DFT results

compound	system	method	remark	result
bare 4H-SiC(11-20)	C atom (in C2H5S; bonded to 3 H and C) of reacted EtSH (split into C2H5S (on Si) and H (on C)), coverage 0.93 per nm²	r2SCAN ΔSCF on r2SCAN+rVV10 geometries	not checked against measurements; other products may be lower	shift in carbon 1s binding energy from that of C bonded to 3 H and C in ethyl mercaptan vapor -1.06 eV; initial-state part of the C 1s shift (relative to C bonded to 3 H and C in gaseous EtSH) 0.37 eV; final-state (screening) part of the C 1s shift (relative to C bonded to 3 H and C in gaseous EtSH) -1.43 eV
amorphous SiO2 with 4.1 OH per nm²	C atom (in C6H16N2Zr; bonded to 3 H and C; one of 2 alike) of the adsorbed product of the step O-H* + O-Zr(NEtMe)3* → (O)2Zr(NEtMe)2* + HNEtMe (earlier: Zr(NEtMe)4 binds at O-H and loses NEtMe as HNEtMe), coverage 0.69 per nm²	HSE06 ΔSCF on r2SCAN+rVV10 geometries	not checked against measurements; one small patch, and a learned potential made the glass; the surface is metastable, as it has a lower form; the product may have lower forms	core-level C 1s binding-energy shift relative to C bonded to 3 H and C in gaseous Zr(NEtMe)4 -0.04 eV
fluorinated m-HfO$_2$(-111) at a coverage of 18.3 F atoms nm⁻²	C atom (bonded to 3 H and C; one of 6 alike) of intact adsorbed SiH2(NHtBu)2, areal coverage of 0.76 per square nanometer	HSE06 ΔSCF on r2SCAN+rVV10 geometries	not checked against measurements; the surface is metastable, as it has a lower form; a bond of the surface opens	core-level C 1s binding-energy shift (relative to C bonded to 3 H and C in gaseous SiH2(NHtBu)2) -0.17 eV
bare Ru(0001) surface	C atom (in C6H18N3Ti; bonded to 3 H and N; C-N 1.46 Å; one of 5 alike) of the adsorbed product of the step Ti(NMe2)4 → Ti(NMe2)3* + NMe2*, areal coverage of 0.99 per square nanometer	r2SCAN ΔSCF on r2SCAN+rVV10 geometries	not checked against measurements; the product may have lower forms	core-level C 1s binding-energy shift (relative to C bonded to 3 H and N in gaseous Ti(NMe2)4, a mean over 8 such atoms, after adding the adsorbate-free surface's work function) -0.35 eV; initial-state part of the C 1s shift (relative to C bonded to 3 H and N in gaseous Ti(NMe2)4, a mean over 8 such atoms, after adding the adsorbate-free surface's work function) 1.99 eV; final-state (screening) part of the C 1s shift (relative to C bonded to 3 H and N in gaseous Ti(NMe2)4, a mean over 8 such atoms, after adding the adsorbate-free surface's work function) -2.34 eV
hydroxylated monoclinic ZrO2(-111), with 4.5 bridging OH per nm²	C atom (bonded to H and 2 N; C-N 1.33 to 1.34 Å) of intact adsorbed 1,2,4-triazole, coverage 0.75 per nm²	r2SCAN ΔSCF on r2SCAN+rVV10 geometries	not checked against measurements	core-level C 1s binding-energy shift (relative to C bonded to H and 2 N in gaseous triazole, 1.32 and 1.34 Å from its heavy neighbours) -0.98 eV; initial-state part of the C 1s shift (relative to C bonded to H and 2 N in gaseous triazole, 1.32 and 1.34 Å from its heavy neighbours) 0.28 eV; final-state (screening) part of the C 1s shift (relative to C bonded to H and 2 N in gaseous triazole, 1.32 and 1.34 Å from its heavy neighbours) -1.26 eV
bare GaN(10-10) surface	C atom (in C5H7O2; bonded to 3 H and C; one of 2 alike) of reacted acetylacetone (enol) (split into C5H7O2 (on Ga) and H (on N)), areal coverage of 1.01 per square nanometer	PBEsol ΔSCF on r2SCAN+rVV10 geometries	not checked against measurements; other products may be lower	carbon 1s core-level shift relative to C bonded to 3 H and C in acetylacetone vapour, averaged over 2 such atoms -1.07 eV
hydroxylated wurtzite ZnO(10-10) slab with surface densities of 3.0 terminal OH, 3.0 bridging OH and 3.0 H$_2$O per nm²	C atom (in C5H7O2; bonded to O and 2 C; one of 2 alike) of reacted acetylacetone (enol) (split into C5H7O2 (on Zn) and H (on O)), areal coverage of 0.75 per square nanometer	r2SCAN ΔSCF on r2SCAN+rVV10 geometries	not checked against measurements; other products may be lower; less sure, as electrons probably drifted into a level that the hole pulls down	C 1s core-level shift (CLS) vs. C bonded to O and 2 C in gas-phase Hacac (C–O 1.25 Å, C–C 1.43–1.50 Å) -1.25 eV; final-state (screening) part of the C 1s shift (relative to C bonded to O and 2 C in gaseous Hacac, C-O 1.25 Å, C-C 1.43 to 1.50 Å) -1.33 eV
β-Si$_3$N$_4$(0001) surface with 6.0 NH$_2$ and 6.0 NH groups per nm²	C atom (in a molecule with no bond to the surface; bonded to 3 H and N; one of 10 alike) of intact adsorbed Ta(NMe2)5, areal coverage of 0.67 per square nanometer	r2SCAN ΔSCF on r2SCAN+rVV10 geometries	not checked against measurements	shift of the C 1s binding energy relative to C bonded to 3 H and N in gaseous Ta(NMe2)5 -0.72 eV; initial-state part of the C 1s shift (relative to C bonded to 3 H and N in gaseous Ta(NMe2)5) -0.16 eV; final-state (screening) part of the C 1s shift (relative to C bonded to 3 H and N in gaseous Ta(NMe2)5) -0.56 eV
Si(100)-(2×1) with the dangling bond of every dimer atom saturated by one Cl	C atom (in CH4Al; bonded to 3 H and Al) of reacted AlHMe2 (split into CH4AlCl (with Cl from the slab, on Cl) and CH3 (on Si)), areal coverage of 0.85 per square nanometer	r2SCAN ΔSCF on r2SCAN+rVV10 geometries	not checked against measurements; other products may be lower	core-level C 1s binding-energy shift (relative to C bonded to 3 H and Al in gaseous AlHMe2) -1.24 eV; initial-state part of the C 1s shift (relative to C bonded to 3 H and Al in gaseous AlHMe2) 0.08 eV; final-state (screening) part of the C 1s shift (relative to C bonded to 3 H and Al in gaseous AlHMe2) -1.32 eV
amorphous Al$_2$O$_3$ surface with OH at an areal density of 7.2 nm⁻²	C atom (in a molecule with no bond to the surface; bonded to 2 H, C and Ru; one of 2 alike) of intact adsorbed tricarbonyl(2,3-dimethylbutadiene)ruthenium, areal coverage of 0.90 per square nanometer	PBEsol ΔSCF on r2SCAN+rVV10 geometries	not checked against measurements; one small patch, and a learned potential made the glass; the surface is metastable, as it has a lower form	core-level C 1s binding-energy shift (relative to C bonded to 2 H, C and Ru in gaseous Ru(dmbd)(CO)3) -0.53 eV
bare NiSi(010), in the setting Pnma, whose b is the shortest axis	C atom (bonded to H and 2 C; one of 2 alike) of intact adsorbed Pt(MeCp)Me3, coverage 0.89 per nm²	PBEsol ΔSCF on r2SCAN+rVV10 geometries	not checked against measurements; the thin slab distorts; the surface is metastable, as it has a lower form; partly dissociated, with a bond stretched by over 18%; at best metastable, as a reacted form is lower	core-level C 1s binding-energy shift (relative to C bonded to H, 2 C and Pt in gaseous Pt(MeCp)Me3, C-C 1.43 Å, C-Pt 2.33 Å, after adding the adsorbate-free surface's work function) -1.38 eV
bare Rh(111) surface	C atom (in C2H6N; bonded to 3 H and N; one of 2 alike) of the adsorbed product of the step SiMe3(NMe2) → SiMe3* + NMe2*, areal coverage of 1.01 per square nanometer	PBEsol ΔSCF on r2SCAN+rVV10 geometries	not checked against measurements; the product may have lower forms	core-level C 1s binding-energy shift (relative to C bonded to 3 H and N in gaseous SiMe3(NMe2), after adding the adsorbate-free surface's work function) -0.88 eV
nitrided SiO$_2$ film on the polar 4H-SiC surfaces	C atom (bonded to 3 Si at 1.79 to 1.83 Å; 0.0 Å from the defect's centre; 0.9 Å into the 4H-SiC from the interface at the C face (000-1) of 4H-SiC) at a C dangling bond (backed by three Si) (charge -1; 0.9 Å into the 4H-SiC from the interface at the C face (000-1) of 4H-SiC) in a stack	HSE06 ΔSCF	atoms' shifts narrowly missed their lab check; one small model of the interface	C 1s core-level shift relative to the mean binding energy inside defect-free 4H-SiC -1.78 eV